First-principles data

| Crystal | Symmetry | Case | Functional | Remark | Result |
|---|---|---|---|---|---|
| Er₃Ag₂Ga₉ | Immm | - | DFT-r2SCAN | 4f moments left out | total magnetic moment per atom 0.0 μB per atom |
| Rb₂SiP₂ | Ibam | temperature: 300, mass of: Rb, mass: 23.0 | Boltzmann equation in r²SCAN+rVV10, with Rb's mass set to 23 | - | coherence fraction κ_C/(κ_P + κ_C) at room temperature from r2SCAN BTE calculations with one element's mass modified 5.41 %; four-phonon scattering fraction for heat-carrying modes at room temperature from the Boltzmann transport equation with r2SCAN and an altered atomic mass for one element 10.4 %; phonon mean free path at 50% cumulative lattice thermal conductivity at room temperature (BTE, r2SCAN, one element's mass changed) 19.7 nm; r2SCAN phonon thermal conductivity in the a direction at room temperature from Boltzmann transport theory with one element's mass artificially altered 1.80 W m⁻¹ K⁻¹; κ_l,b (300 K, BTE, r2SCAN, mass substitution on one element) 1.37 W m⁻¹ K⁻¹; r²SCAN Boltzmann transport lattice thermal conductivity κ_lat along c at room temperature with an artificial mass for one element 5.83 W m⁻¹ K⁻¹ |
| CdNiP₂O₇ | C2 | - | HSE06, on the structure from r²SCAN+U, of the electrons alone, at long wavelengths | - | optical index n 1.739; optical anisotropy Δn 0.033 |
| RuSn₂ | I4/mcm | - | DFT-r2SCAN | - | bandwidth of hyperbolic dispersion 0.11 eV; metric chroma (C*) 3; lightness in CIE L*a*b* colour space 69; color coordinate a* 2; b* -2; smallest principal plasma frequency ħω_p 4.67 eV |
| lead zirconate titanate 50/50 | R3 | - | DFT-r2SCAN | - | V/N 14 A^3/atom |
| Ba3Y2O6 | I4/mmm | - | r²SCAN0, of the electrons alone, at long wavelengths | - | optical anisotropy Δn 0.051; optical index n 1.872 |
| Ba2Bi3 | Immm | - | DFT-r2SCAN | - | density 7.61 g/cm3; formation energy with respect to competing phases -10 meV atom⁻¹; atomization energy per atom 3.12 eV/atom; total density of states (TDOS) at E_F 0.46 per eV per atom |
| ZnBeO2 | Pna21 | temperature: 300 | DFT-r2SCAN | - | c-axis lattice thermal conductivity at room temperature from the Boltzmann transport equation with r2SCAN 24.21 W m⁻¹ K⁻¹ |
| La₂Zn₃Al₆ | P6̄2m | - | DFT-r2SCAN | - | density 4.77 g/cm3; formation energy with respect to competing phases 28 meV atom⁻¹; atomization energy per atom 3.50 eV/atom; total density of states (TDOS) at E_F 0.26 per eV per atom |
| Be2Si2AsP3 | C2 | - | r²SCAN+rVV10 | - | computed E_g 1.2 eV |
| Y2S3 | C2/m | - | DFT-r2SCAN | - | largest eigenvalue of κ_lat (r2SCAN, phonon BTE, T = 300 K) 5.33 W m⁻¹ K⁻¹ |
| Mn5FeCo4 | P4/mmm | - | r²SCAN+DMFT at 600 K with a fixed double counting | - | visible light transmittance of a 10 nm metal film (DMFT) 17 %; paramagnetic gap from the DMFT optics calculation 0.0 eV; ratio of DMFT to DFT optical spectral weight up to 0.5 eV 41 %; optical absorption coefficient α at λ = 5000 nm (DMFT) 30.2 per μm; DMFT-calculated reflectivity R at λ = 5000 nm 85 %; solar-weighted absorptance of a smooth, flat surface from dynamical mean-field theory 31.1 % |